{"formula": "SbTaO4", "sg": "Cmc2_1", "xc": "r2SCAN+D3(BJ)-ATM", "direction-averaged optical dielectric constant": 5.115, "mean long-wavelength refractive index": 2.262, "experiment": "SbTaO4 (stibiotantalite, Pna21): refractive index = 2.452 (at 589 nm, greatest principal value)"}
{"formula": "RhNiCu", "sg": "P3m1", "xc": "r²SCAN", "remark": "without LO-TO splitting", "highest Γ-point phonon frequency [cm⁻¹]": 269}
{"formula": "ordered GaP0.4As0.6", "sg": "R3m", "xc": "PBEsol", "V/N [Å3/atom]": 22}
{"formula": "SrAlSi2", "sg": "P-3m1", "xc": "r²SCAN", "ρ_calc [g/cm3]": 3.099, "mean nearest-neighbor separation [Å]": 2.656, "a-axis length [Å]": 4.117, "cell parameter along the c axis [Å]": 12.47, "average Sr-site bond length (12 nearest neighbors) [Å]": 3.437}